DFT results

MgCr4S8 [F-43m]; r²SCAN; rigidity modulus 22 GPa; Young's modulus (Y) 59 GPa
cubic BaSrZnWO6 [F-43m, #216]; r²SCAN; rigidity modulus 68 GPa; Young's modulus (Y) 176 GPa
orthorhombic Cu7Ag [Pmmm, #47]; r²SCAN; rigidity modulus 46 GPa; Young's modulus (Y) 126 GPa
CuNiS2 [Cmc21]; r2SCAN+rVV10; rigidity modulus 19 GPa; Young's modulus (Y) 53 GPa
hexagonal Cu3Si [P6_3/mmc, #194]; r²SCAN; rigidity modulus 64 GPa; Young's modulus (Y) 169 GPa
HgAs2 [P-3m1]; r2SCAN+D4; rigidity modulus 11 GPa; Young's modulus (Y) 29 GPa
cubic Co7Pd [Fm-3m, #225]; r²SCAN; rigidity modulus 90 GPa; Young's modulus (Y) 234 GPa
Ni13Zn3 [Amm2]; r²SCAN; rigidity modulus 83 GPa; Young's modulus (Y) 219 GPa
orthorhombic Nb3Mo3AlSn [Pmm2, #25]; r2SCAN+rVV10; rigidity modulus 99 GPa; Young's modulus (Y) 256 GPa
orthorhombic Ga2SnO4 [Ama2, #40]; r²SCAN; rigidity modulus 24 GPa; Young's modulus (Y) 64 GPa
orthorhombic LaGeH [Cmcm, #63]; r²SCAN; rigidity modulus 45 GPa; Young's modulus (Y) 112 GPa
orthorhombic BaAg2GeTe4 [I222, #23]; r2SCAN+rVV10; rigidity modulus 13 GPa; Young's modulus (Y) 33 GPa